{"compound": "6H-SiC", "space_group": "P63mc", "system": "started as P63mc (form 2)", "method": "PET-OMAD-S (machine-learned potential)", "E − E(R3m) [meV atom⁻¹]": 0.29}
{"compound": "ZrSnGeSi3N8", "space_group": "R3m", "system": "+2.4% uniaxial strain along [0001], other dimensions held", "method": "GLLB-SC", "calculated electronic band gap [eV]": 1.84}
{"compound": "B2 AuTi", "space_group": "#221", "method": "PET-OMat-S (machine-learned potential)", "Voigt–Reuss–Hill shear modulus [GPa]": 22.90, "Young's modulus (Voigt–Reuss–Hill average) [GPa]": 64.91, "elastic modulus C11 [GPa]": 136.7, "elastic modulus C12 [GPa]": 127.9, "elastic modulus C44 [GPa]": 56.93, "polycrystalline Poisson's ratio ν (Hill average)": 0.417}
{"compound": "Na3H6NbO7", "space_group": "#146", "method": "LDA", "calculated electronic band gap [eV]": 4.26}
{"compound": "KLaZrRuO6", "space_group": "F-43m", "method": "vdW-DF-cx", "near-Fermi-level density of states (DOS, window half-width ≈ 0.2 eV) [states/eV per atom]": 0.315, "spin polarisation in the vicinity of the Fermi level [%]": -49.53, "largest single-site spin moment (m_max) [Bohr magnetons]": 1.212}
{"compound": "zinc-blende GaAs", "space_group": "F-43m", "system": "-3% biaxial strain in the (001) plane, other dimensions held", "method": "PBEsol", "electron effective mass [mₑ]": 0.05, "experiment": "unstrained GaAs (F-43m): electron mass = 0.0665 m_e (Gamma valley)"}
{"compound": "B2NP", "space_group": "#187", "method": "MACE-MPA-0+D3(BJ) (machine-learned potential)", "elastic modulus C44 [GPa]": 10.62, "polycrystalline Poisson's ratio ν (Hill average)": 0.316}
{"compound": "Sn3C2Ge", "space_group": "P3m1", "method": "PET-OMat-S (machine-learned potential)", "lowest optical-branch frequency at the BZ center (negative for an imaginary mode) [1/cm]": 50.72}
{"compound": "orthorhombic ruthenium diboride", "system": "biaxially strained by +0.8% in the (001) plane", "method": "MACE-MPA-0 (machine-learned potential)", "strain energy per atom [meV atom⁻¹]": 1.880, "mean in-plane stress (negative in compression) [GPa]": 4.103}
{"compound": "PtCuAl4", "space_group": "#123", "method": "PET-MAD-S 1.6 (machine-learned potential)", "remark": "without LO-TO splitting", "highest optical phonon frequency at Γ [1/cm]": 376}
{"compound": "CuAu-ordered Ga2AsSb", "space_group": "#115", "method": "PBE+D4", "enthalpy of formation [eV per atom]": -0.17}
{"compound": "TiSiC2", "space_group": "#8", "system": "under 1.5 GPa", "method": "r²SCAN", "remark": "doubtful", "electron effective mass [mₑ]": 4.86}